Computed values

Compound; Space group; Case; Theory; Remark; Result
Ga₂Ti₂O₇; P2₁/c, no. 14; -; GAM; -; hole mass (harmonic mean over directions) 1.784 m_e
Mg₅S₃TeSe; Imm2, no. 44; -; TASK; -; hole mass (harmonic mean over directions) 0.444 m_e
K4In4As3P; P1; -; r2SCAN; -; "hole mass (harmonic mean over directions) 0.786 m_e; energy of mixing from KInP and KInAs in the C2/m structure 1.144 meV/atom"
Mg2CdHgSe4; Cm; -; r2SCAN; -; "hole mass (harmonic mean over directions) 0.301 m_e; energy of mixing from Cd3HgSe4 and Mg3HgSe4 in the R3m structure 1.456 meV/atom"
KAgF₆; R-3m, no. 166; -; mBEEF; doubtful; hole mass (harmonic mean over directions) 4.519 m_e
Li₄Al₂GaBSe₈; C2, no. 5; -; r2SCAN; -; "hole mass (harmonic mean over directions) 0.556 m_e; energy of mixing from Li2AlBSe4 and Li2AlGaSe4 in the I-4 structure 8.980 meV/atom"
Rb₅AgAs₂; R-3m, no. 166; -; r2SCAN; -; hole mass (harmonic mean over directions) 1.253 m_e
Cu₂ZnGa₂Se₂S₃; Cm, no. 8; -; r2SCAN; -; "hole mass (harmonic mean over directions) 0.658 m_e; median energy of the optical transitions 5.380 eV; energy of mixing from Cu2ZnGa2S5 and Cu2ZnGa2Se5 in the Cm structure 7.294 meV/atom"
3R-Lu₂CCl₂; -; nanosheet, 2L; r2SCAN+D3(BJ); -; hole mass (harmonic mean over directions) 0.784 m_e
Rb₂Ag₂CdHgSe₄; C222, no. 21; -; PBEsol; -; "hole mass (harmonic mean over directions) 1.438 m_e; shear modulus (Hill average) 11.52 GPa; Young's modulus (Hill average) 30.43 GPa; highest zone-centre vibration of the computed cell 166.8 cm⁻¹; energy of mixing from RbAgHgSe2 and RbAgCdSe2 in the I-4m2 structure 0.851 meV/atom; Poisson's ratio (Hill average) 0.321"
Cs₄Pb₂Cl₄IBr₃; Amm2, no. 38; -; PBEsol; -; "hole mass (harmonic mean over directions) 0.372 m_e; energy of mixing from Cs2PbCl2Br2 and Cs2PbCl2I2 in the I4/mmm structure 1.740 meV/atom"
Cd₅Se₄Te; I-4, no. 82; -; PBEsol; -; "hole mass (harmonic mean over directions) 0.131 m_e; shear modulus (Hill average) 15.12 GPa; Young's modulus (Hill average) 41.18 GPa; elastic constant C11 65.97 GPa; elastic constant C12 38.99 GPa"